crystal; space group; case; method; remark; defect formation enthalpy with the Fermi energy at midgap [eV]
CuMg₂GaSe₄; No. 121; vacant magnesium site (VMg), at the chemical potential limit most favorable to the defect; r2SCAN with HSE06 band edges; further charges may be stable; 0.91
AgI₃O₈; No. 30; hydrogen at an interstitial site (Hᵢ), equilibrated with the crystal's decomposition phases; r2SCAN with HSE06 band edges; -; 1.26